Computed values

According to r²SCAN on HSE06 geometries, Y on Al's site next to Zr on Al's site in wurtzite AlN in P63mc (charge -1, spin 1, about Cs symmetry, nucleus: Al with 4 N at 1.80 to 1.92 Å, 3.23 Å from the atom with the most spin, mean of 2 alike) (remark: sensitive to the k-mesh) has a quadrupole coupling eQVzz/h of ²⁷Al of -4.60 MHz and a net spin on the atom (in its Voronoi cell) of 0.011 electrons.

At the r²SCAN on HSE06 geometries level, La on Al's site next to a vacancy of O in α-Al2O3 in R-3c (charge +1, spin 1/2, about C1 symmetry, nucleus: Al with 5 O at 1.78 to 2.00 Å, 2.94 Å from the atom with the most spin) (remark: the sign means little, as η is near 1) shows a quadrupole coupling eQVzz/h of ²⁷Al of 3.85 MHz.